First-principles data

platinum diselenide (No. 166), two-dimensional (2D) nanosheet, 5-layer-thick film by rVV10 => density of states N(E) averaged over approximately EF ± 0.2 eV 0.128 states/eV per atom
TlCuF3 (I4/mcm), (100) surface, 8.9 Å film by PBEsol => density of states N(E) averaged over approximately EF ± 0.2 eV 0.264 states/eV per atom
BaNiSi (P4/nmm), (100) surface, 10.0 Å film by r2SCAN+rVV10 => density of states N(E) averaged over approximately EF ± 0.2 eV 0.766 states/eV per atom
PdAuAl4, (101) film, about 14 Å thick ({111} on the underlying cubic axes), with Sn for the outermost Al by optPBE-vdW => density of states N(E) averaged over approximately EF ± 0.2 eV 0.456 states/eV per atom
Fe2IrRh6 (No. 12), (0 0 1) surface, slab thickness = 19.3 Å by LDA => density of states N(E) averaged over approximately EF ± 0.2 eV 1.393 states/eV per atom, spin polarization around the Fermi energy 13.03 %, highest spin moment of any atom 3.006 Bohr magnetons
PdAuSn6Sb2 (C2), (100) surface, 11.6 Å film by MGGAC => density of states N(E) averaged over approximately EF ± 0.2 eV 0.365 states/eV per atom
nickel monosilicide (No. 59), (1 0 0) surface, slab thickness = 8.8 Å by r2SCAN+rVV10 => density of states N(E) averaged over approximately EF ± 0.2 eV 0.376 states/eV per atom
Ni2PdSn4 (No. 12) by SG4 => density of states N(E) averaged over approximately EF ± 0.2 eV 0.384 states/eV per atom
Mo2Ta2W (No. 42), (0 1 0) surface, slab thickness = 6.8 Å by r²SCAN => density of states N(E) averaged over approximately EF ± 0.2 eV 0.951 states/eV per atom
Ca2Ni2Zn (No. 71), (1 0 0) surface, slab thickness = 8.2 Å by r2SCAN+rVV10 => density of states N(E) averaged over approximately EF ± 0.2 eV 0.542 states/eV per atom
Al2Ru3Ta (No. 123), (1 1 0) surface, slab thickness = 8.7 Å by PBEsol (remark: doubtful) => density of states N(E) averaged over approximately EF ± 0.2 eV 0.763 states/eV per atom
FeZn2 (Cmcm), (001) surface, 12.6 Å film by HSE06 => density of states N(E) averaged over approximately EF ± 0.2 eV 0.319 states/eV per atom, spin polarization around the Fermi energy -21.60 %, highest spin moment of any atom 3.045 Bohr magnetons
V4Cr2Mn3 (P-3m1) by PBEsol => density of states N(E) averaged over approximately EF ± 0.2 eV 0.616 states/eV per atom, polycrystalline shear modulus in the Voigt-Reuss-Hill approximation 117.2 GPa, Young's modulus E in the Hill approximation 305.4 GPa, elastic tensor component C11 411.7 GPa, elastic tensor component C12 172.5 GPa, elastic tensor component C13 197.1 GPa
Hf3PtS4Te4 (No. 10), two-dimensional (2D) nanosheet, 2-layer-thick film by LDA => density of states N(E) averaged over approximately EF ± 0.2 eV 0.286 states/eV per atom
MoSi2W (No. 99), (1 1 0) surface, slab thickness = 13.4 Å by HSEsol => density of states N(E) averaged over approximately EF ± 0.2 eV 0.320 states/eV per atom
CrRh3 (No. 139) by r²SCAN => density of states N(E) averaged over approximately EF ± 0.2 eV 1.084 states/eV per atom, mean Fermi velocity ⟨vF⟩ 4.060 10⁵ m/s, spin polarization around the Fermi energy 7.30 %, highest spin moment of any atom 2.786 Bohr magnetons